When InBPAs (P3m1) is calculated with PBEsol, the energy of formation is 0.15 eV per atom.